Calculated properties

Calculations on the band of the O-H stretch of OH bonded to two Al (2 modes per cell) at the reacting site before the step O-H* + (O)2HfCl2* → (O)3HfCl* + HCl (earlier: HfCl4 binds at O-H and loses Cl as HCl, then the grafted group loses Cl as HCl to another O-H) on (0001)-oriented α-Al2O3 with a hydroxylated surface (15.3 bridging OH sites/nm²) (simulation cell of 1.4 nm²) with rev-vdW-DF2 yield an average length of the bonds undergoing the stretching vibration of 0.973 angstrom.

With DFT-PBEsol, we obtain for the band of the Hf-Cl stretch of Cl bonded to Hf (the higher in wavenumber of 2 such; one mode per cell) at the reacting site before the step HfCl3* → HfCl2* + Cl* (earlier: HfCl4 dissociates at its bond to Cl) on p(2×2) asymmetric-dimer phase of bare Si(100) (simulation cell of 1.2 nm²) (remark: not checked against measurements) an infrared intensity I⊥ (per cell, field perpendicular to the surface plane) of 18 km/mol.

With RPBE//rev-vdW-DF2, we obtain for the reaction Si3H8* → SiH3SiH2* + SiH3* on Si-terminated PtSi(011) (axes b < a < c) precovered with 3.8 CH2CHCH2 per nm² (A = 1.58 nm²) (remark: the layer rearranges into a higher form than its reference, and a lower one may exist; a lower path, on which other bonds change too, may exist; the reactant is unbound in this method, so this means little) a barrier height from the adsorbed reactant to the transition state of 2.79 eV.

With HSE06-D3(BJ)//r2SCAN+rVV10 with a ωB97M-V cluster correction, we obtain for the etch step (*O)SiF3 + SF4(g) → *OSF3 + SiF4(g) (SF4 breaking the last Si-O back bond; once the site has reacted with 1 HF) on α-quartz SiO2(0001) surface with 9.7 geminal OH groups per nm² (in-plane cell area of 1.44 nm²) (remark: not checked against measurements; a better way to the gas may need less) an E_des of the gaseous product of 0.02 eV.

Calculations on Be on Ga's site next to Zn on Ga's site in wurtzite GaN in P63mc (net spin 0 μB at charge 0 and 1 μB at charge -1) with DD-r2SCAN (remark: one charge is never the lowest (negative U); one vibration describes it poorly; the carrier changes its orbital on the way; from an extrapolated curve; such barriers missed their lab check, and real ones can be far lower) yield a classical thermal barrier for electron capture from the 1D configuration-coordinate model, starting charge state 0 of 0.04 eV.

With HSE06 on r2SCAN geometries, we obtain for an O atom (bonded to 4 Ga; 2.60 Å from the defect) at an O vacancy holding two H (charge 0; as two H on metals; the missing O was bonded to 3 Ga; nearest metals Ga at 1.9 Å, Ga at 1.9 Å, Ga at 2.1 Å, Ga at 3.1 Å and Ga at 3.6 Å) in a-InGaO (In:Ga = 1:5) (remark: such values missed their lab check; a learned potential made the glass) a ¹⁷O NMR quadrupolar coupling parameter C_Q of -4.67 MHz.

With hybrid DFT (HSE06), we obtain for the W_Hf–Al_Zr complex in HfO4Zr in Pc, No. 7 (polar orthorhombic phase, Hf and Zr in alternate (001) planes, charge 0, spin 1/2, about C1 symmetry, nucleus: Hf with 7 O at 2.03 to 2.35 Å, 3.51 Å from the atom with the most spin) an atomic spin population (Voronoi partitioning) of 0.003 electrons and a Nd↑ − Nd↓ in the atom's PAW sphere of 0.002 electrons.

With PBEsol on r2SCAN geometries, we obtain for Bi migration by the vacancy mechanism in NbC in Fm-3m (on Nb's site, paired with a vacancy of Nb) (remark: not checked against measurements; the ideal crystal is unstable in this method; an upper bound; activation energies built on it missed their lab check) a migration energy for three-dimensional diffusion of 4.02 eV.

With DFT-PBEsol, we obtain for the band of the bend of OH bonded to Ga (mixed with the bend of OH bonded to two Zn; one mode per cell) at the reacting site after the step O-H* + O-ZnEt* → (O)2Zn* + C2H6 (earlier: ZnEt2 binds at O-H and loses Et as C2H6) on amorphous InGaZnO4 slab bearing 6.9 OH per square nanometer of surface (simulation cell of 1.2 nm²) (remark: not checked against measurements; one small patch, and a learned potential made the glass; the product may have lower forms; rough, from few k-points) an IR band intensity per simulation cell (sum over both field directions parallel to the surface) of 79 km/mol.

With HISS, we obtain for the point defect Tc_Si in beta-N4Si3 (net magnetization 1 μB (q = +2), 2 μB (q = +1)) (remark: such barriers missed their lab check, and real ones can be far lower) a classical barrier to hole trapping by the defect in charge state +1, from configuration-coordinate curves of 0.06 eV and a Marcus barrier height for hole trapping at the defect with charge +1 of 0.06 eV.

Calculations on rock salt-type GaN:Ca,Sn (4.17% Ca, 4.17% Sn, relative to all cations) (zero external stress, random alloy modelled by one Ga44Ca2Sn2N48 SQS) with DFT (LDA) (remark: the same calculation in r2SCAN+rVV10 missed its lab check) yield a ΔE vs. wurtzite (B4) of 764.7 meV per formula unit.

Calculations on gaseous CH2I (name: iodomethyl radical) with binary-encounter-Bethe (BEB) theory on Hartree-Fock orbitals with an ωB97M-V threshold (remark: this method missed its lab check) yield a σ_max (total electron-impact ionization) of 7.96 Å².